DFT results

Compound  Symmetry  Case  experimental value  Functional  Remark  Result
Mg₃BN₃  P4/mmm  (110) surface plane, 8.7 Å thick film  -  PET-OMat-S (machine-learned potential)  -  E_surf 0.7 J m⁻²
Y₂C electride  -  (11-20) surface plane, 8.9 Å thick film  -  DFT (r2SCAN)  -  E_surf 1.4 J m⁻²
InAgNi₂  P-3m1  -  -  DFT-PBEsol  without LO-TO splitting  maximum zone-center phonon frequency (no LO-TO splitting) 282 cm⁻¹
MnZr₃Sc₃Sb₂  P-62m  -  -  DFT-PBEsol  doubtful: it relaxed to a cell whose proportions differ from the given one's by over 8%  V/N 21 Å^3/atom
Hf₅C₄N  Immm  (010) surface plane, 4.6 Å thick film  -  hybrid DFT (HSE06)  -  calculated VBM–CBM gap 0.0 eV
Al2B4PAs5  Cm  neutral Al vacancy (next to 2 As and 2 P), 36-atom cell, from the pure elements  -  PET-OMat-S (machine-learned potential)  -  E_f 1.3 eV
ordered Zr₀.₂₅Ti₀.₇₅V₂  P3m1  substitutional hafnium on the vanadium site (Hf_V) (site 1 of 4), 1 of 24 replaced  -  DFT (r2SCAN)  -  cell length a 5.100 angstrom; unit-cell edge length c 8.190 angstrom; average distance from the dopant site to its 6 nearest neighbors 2.662 angstrom; atomic volume change ΔΩ/Ω_0 1.588 %
Ni₂Co₃  R-3m  -  Co0.6Ni0.4 (alloy, Fm-3m): saturation moment per atom 1.33 μB  PBEsol+SOC  -  net spin moment 1.2 Bohr magnetons per atom
MnRuNiGa  F-43m  (110) surface, 8.3 Å film  -  PBEsol+DMFT  -  largest long-lived d-shell local moment in the paramagnetic state 3.832 Bohr magnetons; largest instantaneous d-electron local moment 3.949 Bohr magnetons
V2CuGa  P21/m  (010) surface, 7.8 Å film  -  DFT (r2SCAN)  -  work function φ 4.0 eV
W₂ZnLa₂Ba₂O₁₂  R-3  neutral lanthanum-site vacancy (VLa), 38-atom supercell, referenced to the pure elements  -  DFT (r2SCAN)  -  E_f 13.9 eV
Sr4SbTe2Cl  I4/mmm  (100) surface, 9.8 Å film  -  PBEsol+D3(BJ)  -  ionization energy 3.2 eV
MgInBi  Pnma  -  -  WC  -  calculated VBM–CBM gap 0.0 eV
In₂Sc₆O  Fm-3m  neutral native indium interstitial (Inᵢ), 36 atoms per supercell  -  hybrid DFT (HSE06)  -  DOS within ~0.4 eV of E_F 0.792 states/eV per atom
ordered In₀.₂₅Al₀.₇₅P₀.₅As₀.₅  Cm  (010) surface plane, 6.0 Å thick film  -  N12-SX  -  calculated VBM–CBM gap 1.0 eV
C15 Co₂Nb  Fd-3m  substitutional ruthenium on the cobalt site (RuCo), 1 of 16 replaced  -  SevenNet-l3i5 (machine-learned potential)  -  substitutional energy 0.1 eV